Task: estimate the DFT (r2SCAN) result for HfZr₂MoSi₄ in #47 (remark: doubtful: it includes the strain energy of another functional's geometry).
Answer: formation energy per atom -0.37 eV/atom

Q: What does DFT (PBEsol) give for BaSrHf₂O₆ in #123 (-1.5% biaxial strain in the (001) plane)?
A: The atomic volume is 13.8 Å³ per atom.

Q: What does LAK give for Heusler LiAg₂In in #225?
A: The density of states within about 0.2 eV of the Fermi energy is 0.286 states/eV per atom and the average electron speed at the Fermi level is 12.50 10⁵ m/s.

Q: What does PBEsol+D3(BJ) give for SnSiO4 in C2 (at 4.5 GPa) (remark: doubtful)?
A: The harmonic average of the effective mass of holes over crystal directions is 5.651 m_0.

Q: What does SevenNet-0 (machine-learned potential) give for TiSiN2O in Cc (+1% uniaxial strain along [001]) (remark: without LO-TO splitting)?
A: The highest phonon wavenumber at q = 0 (without LO–TO splitting) is 901 cm⁻¹.

As measured, unstrained CdSe (P63mc) has an electron mass of 0.13 m_e (mean value).
Task: estimate the PBE+D3(BJ) result for wurtzite CdSe in P63mc (-2.4% biaxial strain in the (0001) plane).
Answer: me* 0.06 m_0

Task: estimate the DFT (r2SCAN) result for SnGeSi₂O₈ in #65 (remark: without LO-TO splitting).
Answer: highest phonon wavenumber at q = 0 (without LO–TO splitting) 892 cm⁻¹

Task: estimate the PET-OMat-S (machine-learned potential) result for Li6CS in P-6m2 (+3% biaxial strain in the (0001) plane, other dimensions held).
Answer: E_strain 7.615 meV per atom and average of the two in-plane principal stresses (tension taken as positive) 3.086 GPa